First-principles data

Within DFT (r2SCAN), tetragonal CrZn₂Ga in P4/mmm is found to have an elastic constant C11 of 171 GPa, an elastic constant C12 of 65.9 GPa, an elastic constant C13 of 53.7 GPa, an elastic constant C33 of 182 GPa, an elastic constant C44 of 72.8 GPa and an elastic constant C66 of 74.5 GPa. tetragonal Ca₅Pt₄Ag in P4/mmm was studied in DFT (r2SCAN), where its elastic constant C11 equals 108 GPa, its elastic constant C12 equals 52.2 GPa, its elastic constant C13 equals 47.3 GPa, its elastic constant C33 equals 97.8 GPa, its elastic constant C44 equals 34.1 GPa and its elastic constant C66 equals 34.5 GPa. monoclinic zinc azide in C2 was studied in DFT (r2SCAN), where its elastic constant C44 equals 6.5 GPa, its elastic constant C55 equals 3.7 GPa, its elastic constant C66 equals 14.2 GPa, its elastic constant C15 equals -4.1 GPa, its elastic constant C25 equals 2.4 GPa and its elastic constant C35 equals 4.4 GPa. Within DFT (r2SCAN), Y2PtAg in P21/m is found to have an elastic constant C44 of 37.5 GPa, an elastic constant C55 of 21.8 GPa, an elastic constant C66 of 33.9 GPa, an elastic constant C15 of 8.4 GPa, an elastic constant C25 of 2.8 GPa and an elastic constant C35 of 1.7 GPa. CoRh2Ge4 in C2/m was studied in DFT (r2SCAN), where its elastic constant C46 equals -5.0 GPa. trigonal RbNaHfF₆ in P-31c was studied in DFT (r2SCAN), where its elastic constant C11 equals 41.7 GPa, its elastic constant C12 equals 23.4 GPa, its elastic constant C13 equals 15.0 GPa, its elastic constant C33 equals 23.1 GPa, its elastic constant C44 equals 12.4 GPa and its elastic constant C15 equals 4.4 GPa. orthorhombic Na₂FeCl₄ in Pbam was studied in r2SCAN+U, where its elastic constant C11 equals 55.4 GPa, its elastic constant C12 equals 24.3 GPa, its elastic constant C13 equals 17.5 GPa, its elastic constant C22 equals 42.0 GPa, its elastic constant C23 equals 22.9 GPa and its elastic constant C33 equals 55.0 GPa. Within DFT (r2SCAN), Rb3Au7 in Cmmm is found to have an elastic constant C11 of 71.0 GPa, an elastic constant C12 of 37.2 GPa, an elastic constant C13 of 31.1 GPa, an elastic constant C22 of 75.6 GPa, an elastic constant C23 of 62.8 GPa and an elastic constant C33 of 97.3 GPa.